Calculated properties

PdRuTi4 (space group P4/mmm, No. 123) by PBEsol → bulk modulus K 167 GPa
BN3Ti4 (space group Pm-3m, No. 221) by PET-MAD-S 1.6 (machine-learned potential) → bulk modulus K 252 GPa
Cd4Hg2S3Se2Te (space group Cm, No. 8) by PBEsol → bulk modulus K 53 GPa
O2SrTeZr (space group P4mm, No. 99) by PBEsol → bulk modulus K 88 GPa
Cu4Li2Pt (space group I4/mmm, No. 139) by PBEsol → bulk modulus K 107 GPa
La5YSnSiC2 (space group Immm) by HSE06 → bulk modulus K 71 GPa
AlC3NSn3 (space group Pm, No. 6) by PBEsol → bulk modulus K 145 GPa
ordered Mg0.8Zn0.2O (space group Immm, No. 71) by WC → bulk modulus K 151 GPa